Simulation summary

Within HSE06, ScBiO2 (R-3m) (on the lattice of LuBiO2) is found to have a computed bandgap of 0.0 eV.
MoCr5 (Cmmm) was studied in r2SCAN, where its computed bandgap equals 0.0 eV.
SnGe3Si6 (Imm2) (+0.75% shear strain between [001] and [010]) was studied in HSE06, where its computed bandgap equals 0.7 eV.
Experimentally, unstrained B (phase not stated) has a band gap of 1.6 eV (298 K, indirect). α-B (+2.4% biaxial (11-20) strain at constant perpendicular cell length) was studied in HSE06, where its computed bandgap equals 2.0 eV.
Within HSE06, Ca<sub>3</sub>LaTe<sub>4</sub> (calcium lanthanum telluride) (Cmmm) is found to have a computed bandgap of 0.0 eV.
CaFeCoC<sub>2</sub> (calcium iron cobalt carbide) (I-4m2) was studied in WC, where its computed bandgap equals 0.0 eV.
PdRu<sub>5</sub>Ge<sub>3</sub> (palladium ruthenium germanide) (Amm2) (constrained to the PdPt<sub>5</sub>Ge<sub>3</sub> lattice) was studied in HSE06, where its computed bandgap equals 0.0 eV.
When PtS (tetragonal, B17, P42/mmc) is measured, the optical gap is 0.8 eV (polycrystal). PtS (platinum sulfide) (P6<sub>3</sub>mc) was studied in PBEsol, where its computed bandgap equals 0.0 eV.
Within GW (G₀W₀@r2SCAN), stannite Cu<sub>2</sub>HgSiTe<sub>4</sub> (I-42m) (pressurized to 2 GPa) is found to have a computed bandgap of 0.7 eV.
Within r2SCAN+D3(BJ)-ATM, C<sub>4</sub>H<sub>9</sub>NO<sub>4</sub>Se (Pc) (pressurized to 4.5 GPa) is found to have a computed bandgap of 3.9 eV.
Within HISS, the Ti-Ta-Cu-Pt compound TiTaCu<sub>5</sub>Pt (Pmm2) ((001)-plane biaxial strain: -3.6%) is found to have a computed bandgap of 0.0 eV.
Within B3LYP, In<sub>7</sub>GaP<sub>2</sub>As<sub>6</sub> (Pmm2) is found to have a computed bandgap of 0.8 eV.
Within HSE06, Hf2ZrSiO8 (P-42m) is found to have a computed bandgap of 5.7 eV.
Within HSEsol, Li<sub>9</sub>NTe<sub>3</sub> (Pm-3m) is found to have a computed bandgap of 2.6 eV.
Hf<sub>3</sub>ZrS<sub>5</sub>Se<sub>3</sub> (P3m1) was studied in HSE06+D3(BJ), where its computed bandgap equals 0.8 eV.
Within r2SCAN, Mg<sub>2</sub>FePtO<sub>6</sub> (magnesium iron platinum oxide) (R-3) is found to have a computed bandgap of 0.0 eV.